We ran r2SCAN+rVV10 on Cs2NaTbCl6 in Fm-3m and found that its rigidity modulus is 14.2 GPa, its E-modulus is 35.7 GPa, its transverse contraction ratio is 0.26, its mass per unit volume is 3.62 g cm⁻³, its bulk modulus B is 24.6 GPa and its universal anisotropy factor AU is 0.43.
We ran r2SCAN+rVV10 on RbKGeSe3 in P-1 and found that its electron density-of-states effective mass is 1.3 m₀, its effective density of states in the conduction band at room temperature is 3.9e+19 cm^-3, its ΔE to next CB is 0.67 eV, its valence-band hole effective mass is 2.6 m₀, its hole density-of-states effective mass is 6.0 m₀ and its valence-band effective DOS at room temperature is 3.7e+20 cm^-3.
When Sn₃InMg₂ in #123 is calculated with r2SCAN, the DOS(EF) (with SOC) is 0.43 per eV per atom.
When TlSrTeI in R3m is calculated with r2SCAN + spin-orbit coupling, the VB spin splitting is 69 meV, the valence-band spin-splitting coefficient α is 0.70 eV Å and the conduction band spin-splitting energy is 480 meV.